Simulation summary

Q: What does HSE06 on r2SCAN geometries give for an O atom (neighbours Ga at 1.85 Å (which has 4 O), In at 2.12 Å (5 O), In at 2.15 Å (5 O); 3.6 Å from the defect) at an O vacancy (charge 0; the missing O was bonded to 3 In and 1 Ga; nearest metals Ga at 1.4 Å, In at 1.9 Å, In at 2.2 Å, In at 2.6 Å and Ga at 3.4 Å) in amorphous InGaZnO4 (remark: such values missed their lab check; a learned potential made the glass)?
A: The quadrupole coupling C_Q of ¹⁷O is 4.80 MHz and the field-gradient asymmetry η is 0.39.